r2SCAN+rVV10 gives the reaction AsH3(g) → AsH2* + H* (dissociative adsorption) at two bonded surface atoms (bare Ge and bare Ge) on Si(110) with H termination away from the reaction site (A = 1.25 nm² per surface cell) a bond distance of the new As-Ge bond in the product state of 2.46 Å and a bond distance of the new H-Ge bond in the product state of 1.54 Å.